Calculated properties

With r²SCAN, against HSE06's band edges, we obtain for a hydrogen interstitial defect (H$_{\mathrm{i}}$) in Al$_3$BC in #62 a defect donor level below the conduction band edge of 0.33 eV, an acceptor energy level E$_A$ measured from the top of the valence band of 0.68 eV, a depth ΔE of the deepest defect level from the closer of E$_c$ and E$_v$ of 0.33 eV and a H⁺ interstitial formation energy at the valence band edge of 1.19 eV.